Crystal, Symmetry, Method, Remark, Result
HfNb2Mo, "P4/mmm, No. 123", PBEsol+DMFT, -, largest screened d-shell local moment in the paramagnetic phase 0.090 μB; largest instantaneous d-shell magnetic moment 1.744 μB; mass enhancement m*/m 1.081
VSn2Se4Te2, "C2/m, No. 12", PBEsol+DMFT, not the ground state, largest screened d-shell local moment in the paramagnetic phase 1.764 μB; largest instantaneous d-shell magnetic moment 2.391 μB; mass enhancement m*/m 2.305
HfPtRhIn, F-43m, PBEsol+DMFT, -, largest screened d-shell local moment in the paramagnetic phase 0.099 μB; largest instantaneous d-shell magnetic moment 1.177 μB; mass enhancement m*/m 1.074
Rb2NaRhBr6, "P-3m1, No. 164", PBEsol+DMFT, -, largest screened d-shell local moment in the paramagnetic phase 0.033 μB; largest instantaneous d-shell magnetic moment 1.119 μB
iron(II) sulfide, "P63/mmc, No. 194", PBEsol+DMFT, -, largest screened d-shell local moment in the paramagnetic phase 0.482 μB; largest instantaneous d-shell magnetic moment 1.725 μB; mass enhancement m*/m 1.620
NbCo2, Immm, PBEsol+DMFT, -, largest screened d-shell local moment in the paramagnetic phase 0.440 μB; largest instantaneous d-shell magnetic moment 1.730 μB; mass enhancement m*/m 1.712
Sc2TaNbGe2, "P-4m2, No. 115", PBEsol+DMFT, -, largest screened d-shell local moment in the paramagnetic phase 0.112 μB; largest instantaneous d-shell magnetic moment 1.705 μB; mass enhancement m*/m 1.019
MoFeCoSi, "F-43m, No. 216", PBEsol+DMFT, -, largest screened d-shell local moment in the paramagnetic phase 1.052 μB; largest instantaneous d-shell magnetic moment 1.920 μB; mass enhancement m*/m 2.489
CoNi2Al, "R-3m, No. 166", PBEsol+DMFT, -, largest screened d-shell local moment in the paramagnetic phase 1.179 μB; largest instantaneous d-shell magnetic moment 1.734 μB; mass enhancement m*/m 2.741
PtRh2Al4, "Cmmm, No. 65", PBEsol+DMFT, -, largest screened d-shell local moment in the paramagnetic phase 0.027 μB; largest instantaneous d-shell magnetic moment 1.109 μB; mass enhancement m*/m 1.038
bismuth chromite, "R3c, No. 161", PBEsol+DMFT, -, largest screened d-shell local moment in the paramagnetic phase 2.900 μB; largest instantaneous d-shell magnetic moment 3.040 μB
MoPt2Ni, "P4/mmm, No. 123", PBEsol+DMFT, -, largest screened d-shell local moment in the paramagnetic phase 0.692 μB; largest instantaneous d-shell magnetic moment 1.937 μB; mass enhancement m*/m 1.423